DFT results

lead zirconium titanium oxide (Pb2ZrTiO6) (R3m), Ru_i center / r2SCAN meta-GGA (remark: this charge state isn't settled) / distance from the Ru atom to its nearest neighbour, O (charge +6) 1.87 Å / distance from the Ru atom to its nearest neighbour, O (charge +5) 1.92 Å / distance from the Ru atom to its nearest neighbour, O (charge +4) 1.92 Å / distance from the Ru atom to its nearest neighbour, O (charge +2) 2.12 Å / distance from the Ru atom to its nearest neighbour, O (charge +1) 2.13 Å / distance from the Ru atom to its nearest neighbour, O (charge 0) 2.12 Å
amorphous multicomponent oxide with In, Ga and Zn cations in a mole ratio of 4:2:3, O atom (neighbours Ga at 1.83 Å (which has 4 O), In at 2.11 Å (5 O), In at 2.14 Å (5 O)), defect-free quenched configuration #2 / r²SCAN ΔSCF (remark: not checked against measurements; a learned potential made the glass) / core-level O 1s binding-energy shift (relative to its element's mean in the defect-free film) -0.27 eV
clean (110) facet of W, HfI4 adsorbed, lateral cell area 1.13 nm², under 10 Pa of gas / transition-state theory on optB88-vdW//r²SCAN+rVV10 (remark: not checked against measurements) / log10 of the equilibrium fractional coverage by the intact molecule, ignoring reactions (250 °C) 0.0
bulk ScF3 (Pm-3m), etch reaction ScF3(s) + PMe3(g) → ScF3(PMe3)(g) / RPBE//r²SCAN+rVV10 (remark: only r2SCAN+rVV10 has a lab check's verdict) / overall reaction energy per atom removed 1.41 eV